Task: estimate the optB88-vdW//r2SCAN+rVV10 result for Mo(CO)6 adsorbed on a full inhibitor layer of methanesulfonic acid (bound by MeSO3H + OH* → CH3SO3* + H2O; 3.4 per nm²), less one molecule per cell, on amorphous SiO2 with 4.1×10¹⁴ OH/cm² (1.45 nm² periodic slab model) (remark: not checked against measurements; one patch of a glass that a learned potential made; the slab has a lower form).
Answer: non-dissociative adsorption energy (negative if bound) -1.11 eV

Q: What does optB88-vdW//r2SCAN+rVV10 give for tetrakis(tert-butoxo)hafnium adsorbed on a full inhibitor layer of pyridine (bound by pyridine → C5H4N* + ½ H2; 4.7 per nm²), less one molecule per cell, on clean tungsten (110) surface (1.48 nm² periodic slab model) (remark: not checked against measurements)?
A: The non-dissociative adsorption energy (negative if bound) is -1.37 eV.

Task: estimate the r2SCAN+rVV10 result for (2,4-dimethylpentadienyl)(ethylcyclopentadienyl)ruthenium adsorbed on a full inhibitor layer of butanethiol (bound by BuSH → C4H9S* + ½ H2; 5.7 per nm²) on clean ruthenium (0001) surface (1.57 nm² periodic slab model) (remark: not checked against measurements).
Answer: non-dissociative adsorption energy (negative if bound) -0.54 eV

Q: What does ωB97M-V//r2SCAN+rVV10 give for H2 adsorbed on β-Si3N4(0001) with 6.0 OH and 6.0 NH per nm², carrying the product of O-H* + MoO2(acac)2 → O-MoO2(acac)* + Hacac (1.50 nm² cell) (remark: not checked against measurements; the slab has a lower form)?
A: The non-dissociative adsorption energy (negative if bound) is -0.05 eV.

Task: estimate the rev-vdW-DF2//r2SCAN+rVV10 result for MoCl5 adsorbed on a full inhibitor layer of butanethiol (bound by BuSH → C4H9S* + ½ H2; 5.6 per nm²), less one molecule per cell, on clean (100)-oriented TiN surface (1.78 nm² periodic slab model) (remark: not checked against measurements; the adsorbed precursor is ionized, so this holds only at about one per cell; the reference layer relaxed to a lower form).
Answer: non-dissociative adsorption energy (negative if bound) -0.91 eV

Q: What does ωB97M-V//r2SCAN+rVV10 give for tricarbonyl(trimethylenemethane)ruthenium adsorbed on a full inhibitor layer of 3-hexyne (bound by hexyne + H* → C6H11*; 2.5 per nm²), less one molecule per cell, on amorphous HfO2 with 6.7 OH per nm² (1.19 nm² cell) (remark: not checked against measurements; one patch of a glass that a learned potential made)?
A: The non-dissociative adsorption energy (negative if bound) is -0.88 eV.

Task: estimate the rev-vdW-DF2//r2SCAN+rVV10 result for Mo(CO)6 adsorbed on a full inhibitor layer of aniline (bound by aniline + OH* → C6H6N* + H2O; 4.5 per nm²), less one molecule per cell, on amorphous Al2O3 with 7.2×10¹⁴ OH/cm² (1.11 nm² periodic slab model) (remark: not checked against measurements; one patch of a glass that a learned potential made; the slab has a lower form).
Answer: non-dissociative adsorption energy (negative if bound) -0.42 eV

Task: estimate the optB88-vdW//r2SCAN+rVV10 result for HfCl4 adsorbed on a full inhibitor layer of trimethoxy(propyl)silane (bound by Si(nPr)(OMe)3 + H* → SiC5H13O2* + CH4O; 2.3 per nm²) on hydroxylated monoclinic ZrO2(-111), with 4.5 bridging OH per nm² (1.33 nm² cell) (remark: not checked against measurements; includes a rearrangement of the surface).
Answer: non-dissociative adsorption energy (negative if bound) -0.45 eV

Task: estimate the optB88-vdW//r2SCAN+rVV10 result for MoCl5 adsorbed on a full inhibitor layer of pyridine (bound by pyridine → C5H4N* + ½ H2; 4.7 per nm²) on clean copper (111) surface (1.48 nm² periodic slab model) (remark: not checked against measurements; the adsorbed precursor is ionized, so this holds only at about one per cell).
Answer: non-dissociative adsorption energy (negative if bound) -2.28 eV